Calculated properties

Q: What does HSE06 ΔSCF on r2SCAN+rVV10 geometries give for a surface Zr atom (bonded to 6 O, and to Cl of the adsorbate; 1.5 Å below the adsorbate-free surface's top heavy atom) beside intact adsorbed SiH2Cl2 on monoclinic ZrO$_2$(-111) hydroxylated to 4.5 bridged OH groups/nm² (areal coverage of 0.75 per square nanometer) (remark: its lab check passed, but had no case like this; at best metastable, as a reacted form is lower; a bond of the surface opens; less sure for a transition metal in a compound)?
A: The core-level Zr 3d5/2 binding-energy shift (relative to the substrate's own line) is 0.13 eV.